At the r2SCAN+U level, orthorhombic UBa2O4 (Pbam) shows a Bader volume averaged over Ba sites of 24.2 Å³, a Bader volume averaged over U sites of 18.0 Å³ and a Bader volume averaged over O sites of 16.0 Å³.
According to r2SCAN+rVV10, monoclinic Bi2NiSr (C2/m) has a Bader volume averaged over Sr sites of 19.9 Å³, a Bader volume averaged over Ni sites of 16.4 Å³ and a Bader volume averaged over Bi sites of 36.2 Å³.
According to r2SCAN meta-GGA, tetragonal Ni2MgGe2 (I4/mmm) has a Bader volume averaged over Mg sites of 6.5 Å³, a Bader volume averaged over Ni sites of 14.4 Å³ and a Bader volume averaged over Ge sites of 20.1 Å³.
According to r2SCAN meta-GGA, Mn3FeP2 (Pmc21) has a Bader volume averaged over Mn sites of 10.3 Å³, a Bader volume averaged over Fe sites of 10.7 Å³ and a Bader volume averaged over P sites of 15.6 Å³.
According to r2SCAN meta-GGA, monoclinic Sr3TeO6 (P21/c) has a Bader volume averaged over Sr sites of 16.7 Å³, a Bader volume averaged over Te sites of 8.5 Å³ and a Bader volume averaged over O sites of 15.1 Å³.
According to r2SCAN meta-GGA, La8NiCu2 (C2/m) has a Bader volume averaged over La sites of 29.5 Å³, a Bader volume averaged over Ni sites of 28.5 Å³ and a Bader volume averaged over Cu sites of 28.4 Å³.
At the r2SCAN meta-GGA level, monoclinic AlKP (C2/m) shows a Bader volume averaged over K sites of 20.7 Å³, a Bader volume averaged over Al sites of 13.8 Å³ and a Bader volume averaged over P sites of 37.4 Å³.
At the r2SCAN+rVV10 level, monoclinic PdAs2F8 (C2/m) shows a Bader volume averaged over Pd sites of 17.5 Å³, a Bader volume averaged over As sites of 13.9 Å³ and a Bader volume averaged over F sites of 14.4 Å³.
According to r2SCAN meta-GGA, cubic Cu4RhMg (F-43m) has a Bader volume averaged over Mg sites of 5.5 Å³, a Bader volume averaged over Rh sites of 20.0 Å³ and a Bader volume averaged over Cu sites of 12.9 Å³.
At the r2SCAN meta-GGA level, cubic GaZnCuPt (F-43m) shows a Bader volume averaged over Pt sites of 20.1 Å³, a Bader volume averaged over Cu sites of 11.9 Å³, a Bader volume averaged over Zn sites of 10.9 Å³ and a Bader volume averaged over Ga sites of 11.9 Å³.
At the r2SCAN meta-GGA level, Y3Rh2Si3 (Cmcm) shows a Bader volume averaged over Y sites of 15.5 Å³, a Bader volume averaged over Rh sites of 22.1 Å³ and a Bader volume averaged over Si sites of 20.7 Å³.
At the r2SCAN meta-GGA level, Sr2CaSn6 (C2/m) shows a Bader volume averaged over Sr sites of 22.1 Å³, a Bader volume averaged over Ca sites of 15.3 Å³ and a Bader volume averaged over Sn sites of 36.7 Å³.
At the r2SCAN+rVV10 level, rhombohedral SnAc2I2 (R-3m) shows a Bader volume averaged over Ac sites of 29.3 Å³, a Bader volume averaged over Sn sites of 50.0 Å³ and a Bader volume averaged over I sites of 54.8 Å³.
According to r2SCAN meta-GGA, rhombohedral Al6Ag (R-3m) has a Bader volume averaged over Ag sites of 19.0 Å³ and a Bader volume averaged over Al sites of 15.6 Å³.
At the r2SCAN meta-GGA level, hexagonal RhLa3Sr (P63/mmc) shows a Bader volume averaged over Sr sites of 29.6 Å³, a Bader volume averaged over La sites of 43.0 Å³ and a Bader volume averaged over Rh sites of 32.0 Å³.
According to r2SCAN+rVV10, riotintoite (Al(SO4)(OH)·3H2O) has a Bader volume averaged over Al sites of 3.1 Å³, a Bader volume averaged over H sites of 1.5 Å³, a Bader volume averaged over S sites of 3.5 Å³ and a Bader volume averaged over O sites of 15.5 Å³.
At the r2SCAN meta-GGA level, MnPt5 (P-62m) shows a Bader volume averaged over Mn sites of 9.8 Å³ and a Bader volume averaged over Pt sites of 16.3 Å³.
At the r2SCAN+rVV10 level, triclinic InNaGe2Cl8 (P-1) shows a Bader volume averaged over Na sites of 9.5 Å³, a Bader volume averaged over In sites of 13.8 Å³, a Bader volume averaged over Ge sites of 19.4 Å³ and a Bader volume averaged over Cl sites of 31.5 Å³.
At the r2SCAN meta-GGA level, tetragonal Ga2RuNiCa (I-4m2) shows a Bader volume averaged over Ca sites of 13.7 Å³, a Bader volume averaged over Ni sites of 16.1 Å³, a Bader volume averaged over Ru sites of 21.5 Å³ and a Bader volume averaged over Ga sites of 18.1 Å³.
At the r2SCAN meta-GGA level, tetragonal GaRu2La5 (I4/mcm) shows a Bader volume averaged over La sites of 26.2 Å³, a Bader volume averaged over Ru sites of 27.1 Å³ and a Bader volume averaged over Ga sites of 36.4 Å³.
At the r2SCAN+rVV10 level, Sc(NO3)2(OH)·3H2O (P-1) shows a Bader volume averaged over Sc sites of 8.3 Å³, a Bader volume averaged over N sites of 5.7 Å³, a Bader volume averaged over H sites of 1.7 Å³ and a Bader volume averaged over O sites of 15.8 Å³.
According to r2SCAN+rVV10, hexagonal GaCa3Na3Sb4 (P63mc) has a Bader volume averaged over Na sites of 11.1 Å³, a Bader volume averaged over Ca sites of 15.9 Å³, a Bader volume averaged over Ga sites of 18.5 Å³ and a Bader volume averaged over Sb sites of 55.7 Å³.
According to r2SCAN meta-GGA, TbB4 (P4/mbm) has a Bader volume averaged over Tb sites of 15.2 Å³ and a Bader volume averaged over B sites of 8.9 Å³.
According to r2SCAN meta-GGA, tetragonal Cu2UGe2 (I4/mmm) has a Bader volume averaged over U sites of 21.7 Å³, a Bader volume averaged over Cu sites of 13.6 Å³ and a Bader volume averaged over Ge sites of 18.3 Å³.
According to r2SCAN meta-GGA, tetragonal ordered SrMg0.5Zn1.5Pd2 (P-4m2) has a Bader volume averaged over Sr sites of 18.9 Å³, a Bader volume averaged over Mg sites of 7.1 Å³, a Bader volume averaged over Pd sites of 26.1 Å³ and a Bader volume averaged over Zn sites of 17.1 Å³.
According to r2SCAN meta-GGA, orthorhombic Ga2Rh3Ti (Cmmm) has a Bader volume averaged over Ti sites of 9.0 Å³, a Bader volume averaged over Rh sites of 17.2 Å³ and a Bader volume averaged over Ga sites of 11.5 Å³.
At the r2SCAN meta-GGA level, cubic Fe4TaSc (F-43m) shows a Bader volume averaged over Sc sites of 10.1 Å³, a Bader volume averaged over Ta sites of 17.4 Å³ and a Bader volume averaged over Fe sites of 14.0 Å³.
According to r2SCAN meta-GGA, Ni3PdGe4 (Pm) has a Bader volume averaged over Ni sites of 12.1 Å³, a Bader volume averaged over Pd sites of 16.5 Å³ and a Bader volume averaged over Ge sites of 14.9 Å³.
At the r2SCAN meta-GGA level, orthorhombic CuTi3C (Cmcm) shows a Bader volume averaged over Ti sites of 11.0 Å³, a Bader volume averaged over Cu sites of 21.0 Å³ and a Bader volume averaged over C sites of 13.6 Å³.
According to r2SCAN+rVV10, orthorhombic Rb5Sb2Br2 (Cmce) has a Bader volume averaged over Rb sites of 31.0 Å³, a Bader volume averaged over Sb sites of 57.1 Å³ and a Bader volume averaged over Br sites of 49.6 Å³.
According to r2SCAN meta-GGA, trigonal VBaTeO6 (P-31c) has a Bader volume averaged over Ba sites of 25.7 Å³, a Bader volume averaged over V sites of 6.9 Å³, a Bader volume averaged over Te sites of 8.9 Å³ and a Bader volume averaged over O sites of 15.4 Å³.
According to r2SCAN+rVV10, tetragonal AgLi2KI4 (I-42m) has a Bader volume averaged over K sites of 22.4 Å³, a Bader volume averaged over Li sites of 4.7 Å³, a Bader volume averaged over Ag sites of 23.3 Å³ and a Bader volume averaged over I sites of 53.8 Å³.